Simulation summary

According to r²SCAN, a neutral carbon vacancy (VC) in molybdenum hemicarbide (Mo2C) (P-31m) (site 2d at 1/3 2/3 0.5, C-rich) has an E_form of 0.6 eV.
At the r²SCAN level, a neutral oxygen vacancy (VO) in B3O9RbZn4 (P2/c) (site 4g at 0.26 0.11 0.44, O-rich) shows an E_form of 4.9 eV.
According to r²SCAN, a neutral chlorine vacancy (VCl) in ClDyO3Se (Pnma) (Cl-rich) has an E_form of 4.9 eV.
According to r²SCAN, a neutral C vacancy in Nb2GaC MAX phase (P63/mmc) (C-rich) has an E_form of 2.4 eV.
At the r²SCAN level, a neutral thallium vacancy (VTl) in Er5Tl3 (P63/mcm) (Tl-rich) shows an E_form of 2.2 eV.
According to r²SCAN, a neutral oxygen vacancy (VO) in fergusonite yttrium orthoniobate (site 8f at 0.25 0.47 0.2, O-rich) has an E_form of 6.1 eV.
According to r²SCAN, a neutral Zn vacancy in La6Pd13Zn4 (Im-3m) (Zn-rich) has an E_form of 1.8 eV.
According to r²SCAN, a neutral Zn vacancy in BaPtZnSn2 (P4/nmm) (Zn-rich) has an E_form of 0.6 eV.
According to r²SCAN, a neutral scandium vacancy (VSc) in Heusler Pd2ScSn (Sc-rich) has an E_form of 2.6 eV.
At the r²SCAN level, a neutral oxygen vacancy (VO) in HfO8Ti3 (P-1) (site 2i at 0.44 0.14 0.59, O-rich) shows an E_form of 4.8 eV.
According to r²SCAN, a neutral silver vacancy (VAg) in Ag2CuN4O12 (P-1) (site 2i at 0.06 0.8 0.53, Ag-rich) has an E_form of 1.2 eV.
According to r2SCAN+rVV10, a neutral Te vacancy in MgHg2CdTe4 (I-42m) (Te-rich) has an E_form of 1.9 eV.
At the r²SCAN level, a neutral cadmium vacancy (VCd) in Al4CdP4Se (R3m) (Cd-rich) shows an E_form of 2.6 eV.
According to r²SCAN, a neutral bismuth vacancy (VBi) in BiO19Ta7 (P-6c2) (Bi-rich) has an E_form of 7.1 eV.
At the r²SCAN level, a neutral Ba vacancy in Ba2NdCu3O6 (P4/mmm) (Ba-rich) shows an E_form of 6.8 eV.
At the r²SCAN level, a neutral phosphorus vacancy (VP) in NiPSc (Pnma) (P-rich) shows an E_form of 4.3 eV.
At the r²SCAN level, a neutral scandium vacancy (VSc) in Ga9Mn2Sc3 (Immm) (site 4i at 0 0 0.3, Sc-rich) shows an E_form of 2.3 eV.
According to r²SCAN, a neutral aluminum vacancy (VAl) in AlBMo MAB phase (Cmcm) (Al-rich) has an E_form of 1.3 eV.
At the r²SCAN level, a neutral strontium vacancy (VSr) in Ni2P2Sr (I4/mmm) (Sr-rich) shows an E_form of 3.4 eV.
According to r²SCAN, a neutral platinum vacancy (VPt) in platinum(IV) pyrophosphate (PtP2O7) (P21/c) (site 2a at 0 0 0, Pt-rich) has an E_form of 8.5 eV.
At the r²SCAN level, a neutral Zn vacancy in KZn4P3 (R-3m) (site 6c at 0 0 0.2, Zn-rich) shows an E_form of 0.8 eV.
According to r²SCAN, a neutral lanthanum vacancy (VLa) in Ga2La (P6/mmm) (La-rich) has an E_form of 4.3 eV.
At the r²SCAN level, a neutral O vacancy in PdP2O6 (Pmna) (site 8i at 0.11 0.26 0.83, O-rich) shows an E_form of 3.0 eV.
According to r2SCAN+U, a neutral nickel vacancy (VNi) in BBiNi2O10P2 (P21/m) (Ni-rich) has an E_form of 5.6 eV.
At the r²SCAN level, a neutral Cr vacancy in Cr2C (Pnnm) (Cr-rich) shows an E_form of 2.3 eV.
At the r²SCAN level, a neutral Ni vacancy in Heusler MgNi2In (Fm-3m) (Ni-rich) shows an E_form of 0.0 eV.
At the r²SCAN level, a neutral vanadium vacancy (Vac_V) in Fe5V (P4/mmm) (V-rich) (remark: ends as Fe on V's site beside a vacancy of Fe) shows an E_form of 2.5 eV.
At the r2SCAN+rVV10 level, a neutral sulfur vacancy (VS) in chalcostibite copper antimony disulphide (Pnma) (site 4c at 0.38 0.25 0.6, S-rich) shows an E_form of 2.1 eV.
According to r²SCAN, a neutral bismuth vacancy (VBi) in BiO2Y2 (I4/mmm) (Bi-rich) has an E_form of 1.1 eV.
At the r²SCAN level, a neutral vanadium vacancy (Vac_V) in pentavanadium trisilicide (V5Si3) (I4/mcm) (site 16k at 0.07 0.22 0, V-rich) shows an E_form of 3.0 eV.
At the r2SCAN+rVV10 level, a neutral Mg vacancy in Y2MgSe4 (Fd-3m) (Mg-rich) shows an E_form of 5.3 eV.
At the r2SCAN+rVV10 level, a neutral fluorine vacancy (VF) in F6SnZr (P2/c) (site 4g at 0.31 0.17 0.81, F-rich) shows an E_form of 5.6 eV.